Task: estimate the LDA result for the point defect V_S^{0} (site 1 of 2) in Sn2SSe3 (P3m1, No. 156) (vs. pure elements, 36 atoms/cell) (remark: doubtful: it includes the strain energy of another functional's geometry).
Answer: formation energy 1.60 eV

Q: What does HSE06 give for the (11-20) surface plane of Ag4Al3 (R3m, No. 160) (4.4 Å thick film) (remark: doubtful)?
A: The density of states within about 0.2 eV of the Fermi level is 0.381 states/eV per atom.

Task: estimate the r2SCAN result for Pb3ZrTiSnO9 (Cm, No. 8).
Answer: volume 13.7 Å³/atom

Task: estimate the PET-OMat-S (machine-learned potential) result for Fe3Pt2Ni (P4/mmm, No. 123).
Answer: elastic constant C44 109.5 GPa, Poisson's ratio (Hill average) 0.175, longitudinal speed of sound in a polycrystal 4.087 km/s, transverse speed of sound in a polycrystal 2.565 km/s and elastic Debye temperature 356.6 K

Q: What does HSEsol give for a nanosheet of WMoS4 (Pc, No. 7) (1-layer)?
A: The ionization potential is 6.26 eV.

Q: What does PBEsol give for the point defect Cl_C (next to 3 Ti and 3 V) in Ti4VAl2C3 (R-3m, No. 166) (on 1 of 12 sublattice sites)?
A: The substitution energy is 2.32 eV.

Task: estimate the r2SCAN result for the (001) surface plane of BaIrGe (P213, No. 198) (6.7 Å thick film).
Answer: density of states within about 0.2 eV of the Fermi level 0.417 states/eV per atom

Q: What does rMS-RPBEl give for the (010) surface plane of Hg2ZnS3 (Cmc21, No. 36) (3.5 Å thick film) (remark: doubtful: it includes the strain energy of another functional's geometry)?
A: The surface energy is 0.06 J/m2.

Task: estimate the LDA result for Hf2Si (I4/mcm, No. 140).
Answer: density of states within about 0.4 eV of the Fermi level 0.481 states/eV per atom

Q: What does HISS give for the (010) surface plane of Cd3ZnSe3Te (Cm, No. 8) (8.6 Å thick film)?
A: The calculated band gap is 2.76 eV.

Task: estimate the r²SCAN+rVV10 result for the (100) surface plane of Y4CSn2 (I4/mmm, No. 139) (11.8 Å thick film).
Answer: work function 3.37 eV

Q: What does HSE06 give for the (0001) surface plane of Rh2Pd (P-3m1, No. 164) (6.6 Å thick film) (remark: doubtful: it includes the strain energy of another functional's geometry)?
A: The surface energy is 2.51 J/m2.